Computed values

DFT-HSE06 predicts that the Ir_Si defect in β-SiC (3C polytype, charge 0, spin 1/2, about Cs symmetry, nucleus: C with 4 Si at 1.88 to 1.89 Å, 4.77 Å from the atom with the most spin, mean of 2 alike, the 4th highest in isotropic coupling's size of 4 such) (remark: probably depends on the cell's size) has a ¹³C Fermi contact term a of 10.9 MHz, a b(¹³C) (where A∥ = a + 2b) of 0.69 MHz, an atomic spin population (Voronoi partitioning) of 0.008 electrons, a s-orbital spin population in the atom's PAW sphere of 0.002 electrons and a N_p↑ − N_p↓ in the atom's PAW sphere of 0.003 electrons. r²SCAN on HSE06 geometries gives Ni on C's site in C [Fd-3m] (charge +1, spin 1/2, about C2v symmetry, nucleus: C with 3 C at 1.51 to 1.52 Å and 1 Ni at 1.78 Å, 1.78 Å from the atom with the most spin, mean of 2 alike) (remark: in a test radical the isotropic part was over 25% off the all-electron value) a ¹³C Fermi contact term a of -6.34 MHz and a b(¹³C) (where A∥ = a + 2b) of -0.97 MHz.